First-principles data

| Compound | Space group | Functional | Result |
|---|---|---|---|
| AgCu2PS4 | I-42m | r2SCAN | electron Frohlich coupling 0.261; electron polaron binding 8.8 meV; electron polaron mass 0.25 m_e; hole Frohlich coupling 0.472; hole polaron binding 16 meV; hole polaron mass 0.82 m_e |
| YbI2 | P-3m1 | r2SCAN+rVV10 and r2SCAN | electron Frohlich coupling 1.45; electron polaron binding 22 meV; electron polaron mass 0.75 m_e; mean longitudinal polar phonon 15 meV |